Calculated properties

Compound	Symmetry	System	Functional	Remark	Result
rock-salt MgS	-	substitutional Zn on the Mg site (Zn_Mg)	r²SCAN with HSE06 band edges	-	trap level Et − Ev (0/+1) 0.16 eV; trap depth Ec − Et (0/+1) 3.65 eV
Al0.5Ir0.5F3	R-3c, no. 167	random mixed crystal	r2SCAN	-	avg. NN spacing (Al–F) 1.82 Å; avg. NN spacing (Ir–F) 2.00 Å
AuInTe2	Pccm	-	r²SCAN+rVV10	-	exfoliation energy 18.8 meV Å⁻²; exfoliation energy per atom 121 meV/atom; exfoliation energy from a more stable stacking 20.9 meV Å⁻²
Zr5Ge1.5Ga1.5	P63/mcm, no. 193	random mixed crystal	r2SCAN	-	cell volume per atom 20 Å³/atom
Eu3InO	Pm-3m, no. 221	dilute Cu impurity	r²SCAN+rVV10	it replaces In; with a chemical potential of -1.59 eV for the replaced atom	ΔH_sol (elemental solute reference) 0.15 eV
Ti5CN4	R-3m	neutral N vacancy, site 6c at 0 0 0.1, N-rich	r2SCAN	-	defect formation enthalpy ΔHf 2.9 eV
MgGa2F6(1 1 -1) surface	C2/c, no. 15	outermost layer F (out of MgF), subsurface Mg (out of MgF) and 3 F	r2SCAN	-	surface energy γ 0.3 J m-2
Gd1.25Bi0.75Sn2O7	Fd-3m	random alloy	HSE06	The cell didn't keep the structure that is given, since the atoms of one kind of site moved 0.17 Å together, so its values are those of a distorted form	calculated bandgap 4.4 eV
Y2Pt(0 1 0) surface	Pnma, no. 62	outermost layer Y2Pt, subsurface Y2Pt	r2SCAN	-	WF 3.1 eV
Bi2ZnO4	C2/m, no. 12	-	r²SCAN+rVV10	-	exfoliation energy 34.6 meV Å⁻²; exfoliation energy per atom 85 meV/atom; monolayer IP 5.03 eV; electron affinity (EA) of a single layer 2.34 eV
monoclinic HfO2	P21/c, no. 14	Ba-Ti pair (Ba_Hf–Ti_Hf)	HSE06	the host may rearrange around Ba_Hf–Ti_Hf(0); the host may rearrange around Ba_Hf(+1); a lower state of Ba_Hf(+1) may be missing	association energy (Fermi level at the host's own trapped hole's level, > 0 is attractive) 0.25 eV
LaZnPO	P4/nmm	(101) surface, ending in La over ZnO	r2SCAN	-	half the trace of the surface stress tensor (tensile positive) 0.7 N/m